Computed values

Crystal, Space group, System, Theory, Remark, Result
ClErS, "Pmmn, orthorhombic", holes, r2SCAN + spin-orbit coupling, -, "Seebeck coefficient (1e+18 cm⁻³ doping, 600 K) 624 μV K⁻¹; Seebeck coefficient (1e+19 cm⁻³ doping, 600 K) 427 μV K⁻¹; Seebeck coefficient (1e+20 cm⁻³ doping, 600 K) 236 μV K⁻¹; Seebeck coefficient (1e+21 cm⁻³ doping, 600 K) 91 μV K⁻¹"
CGeO₇Y₂, "P1̄, triclinic", -, r2SCAN meta-GGA, -, cv at 298 K 0.504 J/(g K)
MoSeTe₃W, "P6̄m2, hexagonal", -, r2SCAN+rVV10 and r2SCAN, signs depend on the cell's orientation, piezoelectric constant d22 1.0 pC/N
AgOPTh, "P4/nmm, tetragonal", -, r2SCAN + spin-orbit coupling, "The undoped crystal's own electrons and holes change the coefficient by 10 μV/K or more up to 10¹⁸ per cm³ at 300 K, up to 10¹⁹ at 600 K and up to 10¹⁹ at 900 K, and the second set's often at heavier doping and lower temperature too. Those values hang on the gap, and on giving electrons and holes the same relaxation time. r2SCAN usually makes a gap too narrow. HSE06 gives these bands a gap of 0.30 eV", "thermopower S (undoped, T = 300 K) -34 μV K⁻¹; thermopower S (undoped, T = 600 K) -23 μV K⁻¹; thermopower S (undoped, T = 900 K) -7 μV K⁻¹"